Compound & Symmetry & System & Theory & Remark & Result & lab value \\
\hline
ordered Ge0.75Si0.25 & Pmma, #51 & substitutional gallium impurity at the germanium site (Ga_{Ge}) (site 3 of 3), sublattice concentration 1/24 & HSE06 & - & energy of substitution 0.5 eV & - \\
Mg4CdTe5 & R3m & (11-20) surface, 4.6 Å film & vdW-DF-C09 & - & ionization potential (IP) 5.9 eV & - \\
ordered In0.75Ga0.25Te & - & atomically thin sheet & PBEsol+D3(BJ) & doubtful & conduction band minimum below the vacuum level 3.9 eV & - \\
YFBr2 & Immm, #71 & atomically thin sheet, 1 layer thick & HSE06+D3 & - & avg. NN distance rNN 2.482 Å; z_max − z_min of the atomic positions 3.844 Å; cell parameter a 4.096 Å; b-axis lattice constant 4.311 Å & - \\
La2Ir3RhGe4 & P-4m2, #115 & neutral lanthanum monovacancy (V_{La}), 30-site supercell, all Δμ = 0 relative to the elemental phases & HSE06 & doubtful: it includes the strain energy of another functional's geometry & E_form 5.1 eV & - \\
Rb4HCl2Br & P2/m, #10 & neutral chlorine monovacancy (V_{Cl}) (site 1 of 2), 32-site supercell, all Δμ = 0 relative to the elemental phases & PBEsol & - & E_form 4.4 eV & - \\
ordered Sc0.4Ga0.4Al0.2N & C2/m, #12 & substitutional sulfur impurity at the nitrogen site (S_{N}) (next to 4 Ga and 2 Sc), sublattice concentration 1/15 & r²SCAN & - & theoretical max. energy gap near EF 1.486 eV; theoretical highest occupied to lowest unoccupied eigenvalue gap 0.000 eV & - \\
BN & F-43m & neutral F interstitial, 54-atom cell & r²SCAN & - & max. displacement of host atoms 0.686 Å & - \\
NiO & R-3m, #166 & - & CAM-B3LYP & - & maximum site-projected spin moment 1.703 μB & ordered moment 2 μB (rhombohedral, for Ni, neutron diffraction) \\
La6Pd9Au3SiSb11 & C222, #21 & - & r²SCAN & - & cell parameter a 6.638 Å; b-axis lattice constant 19.94 Å; c-axis length 10.44 Å & - \\
YScAg4 & Cmmm, #65 & (100) slab, 7.6 Å thin film & PBEsol & - & near-Fermi-level density of states (DOS, window half-width ≈ 0.2 eV) 0.743 states/eV per atom & - \\
L21 NbCo2Al & - & substitutional vanadium impurity at the niobium site, sublattice concentration 1/8 & PBEsol & - & near-Fermi-level density of states (DOS, window half-width ≈ 0.4 eV) 0.541 states/eV per atom; spin polarization near the Fermi level 21.18 %; total spin magnetic moment of the cell 15.95 μB; maximum site-projected spin moment 1.001 μB & - \\
Rb2WBr6 & Fm-3m, #225 & - & r²SCAN & - & near-Fermi-level density of states (DOS, window half-width ≈ 0.2 eV) 1.227 states/eV per atom & - \\
AlGeSe & C2/m, #12 & - & LDA & - & volume per atom 23 Å^3/atom & - \\
SiSSe & C2/m, #12 & substitutional arsenic impurity at the sulfur site (As_{S}), doped with 25% arsenic & HSE06+D3 & - & theoretical max. energy gap near EF 1.598 eV; theoretical highest occupied to lowest unoccupied eigenvalue gap 1.598 eV; total spin magnetic moment of the cell 1 μB; maximum site-projected spin moment 0.379 μB & - \\
Cd3Zn4O7 & R3m & neutral Zn vacancy (site 3 of 4), 42-atom cell & AM05 & doubtful: the moment doesn't fit the electron count, so bands are partly filled on this k-mesh & total spin magnetic moment of the cell 1.84 μB; maximum site-projected spin moment 0.333 μB & - \\
ordered Hf0.5Ti0.5Al & P4/mmm, #123 & neutral hydrogen interstitial (H_{i}), 32-site supercell, all Δμ = 0 relative to the elemental phases & PET-OMAD-S (machine-learned potential) & - & E_form -0.1 eV & - \\
TiVO4 & Imm2, #44 & (010) slab, 9.4 Å thin film & CHGNet 0.3.0 (machine-learned potential) & - & surface formation energy 0.4 J m⁻² & - \\
ZrPd2Sb & P63/mmc, #194 & (10-10) slab, 11.5 Å thin film & r²SCAN & - & WF 3.8 eV & - \\
Ba2Sr3InGa5 & P-6m2, #187 & substitutional lead impurity at the gallium site (Pb_{Ga}) (3-fold site), sublattice concentration 1/20 & vdW-DF3-opt2 & doubtful: it includes the strain energy of another functional's geometry & energy of substitution 0.1 eV & - \\
Ti4CrPd3 & P4/mmm, #123 & (110) slab, 4.1 Å thin film & PBEsol+SOC & - & theoretical VBM–CBM gap 0.0 eV & - \\
Zn2PBr & I-42d, #122 & substitutional silicon impurity at the phosphorus site (Si_{P}), sublattice concentration 1/10 & LDA & - & theoretical max. energy gap near EF 1.215 eV; theoretical highest occupied to lowest unoccupied eigenvalue gap 0.000 eV & - \\
CdHgZn6Te3Se5 & Cm & - & MACE-MPA-0 (machine-learned potential) & - & Hill-averaged shear modulus GH 18.70 GPa; Hill Young's modulus EH 49.47 GPa; largest normal-mode wavenumber at the simulation cell's Brillouin-zone center 203.9 cm^-1; ΔE_mix vs. Cm CdHgZn6Te8 and Cm CdHgZn6Se8 26.38 meV atom⁻¹; VRH Poisson's ratio 0.322; polycrystalline longitudinal elastic wave velocity vl 3.576 km s⁻¹ & - \\
Mg3Y3CuZnAl & P-6, #174 & substitutional lanthanum impurity at the yttrium site (La_{Y}), sublattice concentration 1/9 & HSE06 & - & near-Fermi-level density of states (DOS, window half-width ≈ 0.4 eV) 0.596 states/eV per atom & - \\